First-principles data

Al$_4$PAs$_3$ (Pmm2)
functional: DFT-PBE
remark: doubtful
hole mass (harmonic mean over directions): 0.266 m_e

Mg4TeO7 (F-43m), -3.6% biaxial strain in the (001) plane, other dimensions held
functional: DFT-PBEsol
remark: doubtful
hole mass (harmonic mean over directions): 1.912 m_e

Mo$_4$Se$_7$Te (Cm), -1% uniaxial deformation along [001]
functional: GFN1-xTB (tight binding)
hole mass (harmonic mean over directions): 2.491 m_e

LuAlS3 (C2/m)
functional: DFT-PBE
hole mass (harmonic mean over directions): 0.552 m_e